| compound | space group | case | theory | result |
|---|---|---|---|---|
| ScAlN2 | P3m1 | -2.4% uniaxial strain along [11-20] | PET-OMAD-S (machine-learned potential) | strain energy per atom 4.123 meV atom⁻¹; applied uniaxial stress (σ > 0 for tension) -4.497 GPa |
| indium gallium selenide InGaSe3 | R32 | - | MACE-MPA-0 (machine-learned potential) | second-order elastic constant C44 4.20 GPa; ν_VRH 0.445; polycrystalline P-wave velocity 3.423 km s⁻¹; transverse wave speed cT in a polycrystalline solid 1.075 km s⁻¹; Debye temperature from elastic constants 125.8 K |